DFT results

nitrogen adatom on rhodium (111) | PBEsol (remark: the same calculation in r2SCAN+rVV10 missed its lab check on barriers) | hopping diffusion barrier in the easiest direction: 0.764 eV